First-principles data

r²SCAN run on titanite-type CaGe2O5 (space group C2/c, No. 15), at p = 12 GPa finished: longest distance from Ca to its first shell of neighbours = 2.487 Å, change in volume = -7.272 %